Computed values

LDA predicts that HMnCl3 (P-1, #2) (remark: not the ground state; doubtful) has a CBM effective mass of 2.55 mₑ.